Computed values

Ru_5 cluster on the bare TiN(111) surface with Ti as the outermost layer, lowest form found, unreacted with the surface by GGA-PBEsol (remark: the same calculation in r2SCAN+rVV10 missed its lab check; includes a change of the slab's own moment; a much lower form may have been missed; a larger cell may hold a lower, longer shape; the slab's magnetism may be an artefact) => formation energy per atom with respect to bulk metal 0.41 eV, energy released per atom on forming the adsorbed cluster from free gas-phase atoms (positive if exothermic) 7.36 eV, splitting energy into 3-atom + 2-atom adsorbed clusters -0.16 eV
a 3-atom Ir cluster on Si(111), with one CH3 on each top Si atom, lowest form found, unreacted with the surface by GGA-PBEsol (remark: the same calculation in r2SCAN+rVV10 missed its lab check; rests on an intact structure that is metastable against reacting with the surface) => formation energy per atom with respect to bulk metal 4.45 eV, energy released per atom on forming the adsorbed cluster from free gas-phase atoms (positive if exothermic) 3.92 eV
a 4-atom W cluster on a free monolayer of MoS2, with one top S in 16 missing, lowest form found, unreacted with the surface by r2SCAN+rVV10 (remark: this method missed its lab check; rests on an intact structure that is metastable against reacting with the surface) => formation energy per atom with respect to bulk metal 3.08 eV, energy released per atom on forming the adsorbed cluster from free gas-phase atoms (positive if exothermic) 5.27 eV